Ga on Mo's site in free-standing monolayer 2H-MoSe2
functional: HSE06
remark: such sites, shapes and spins missed their lab check
shortest Ga–Se bond length, charge state -2: 2.52 Å
Bader partial charge on the Ga atom, cell charge -2: 1.17 e

ordered Mg0.125Zn0.875Se in F-43m, Ga_Mg center, ordered phase of the alloy
functional: DD-RSH-CAM
d_min(Ga–Se), q = -1: 2.59 Å
displacement of Ga from the lattice site in charge state -1: 1.57 Å